- reaction Ni(iPr-amd)2(g) + AlH3(N(CH3)3)(g) → NiAl(s) + 2 CH3CH(CH3)NC(CH3)NC(CH3)CH3(g) + N(CH3)3(g) + 5/2 H2(g), iPr-amd: N,N'-diisopropylacetamidinate: ωB97M-V with measured sublimation enthalpies and rev-vdW-DF2's formation energy of the solid (remark: this method missed its lab check) reaction enthalpy at 298 K -0.55 eV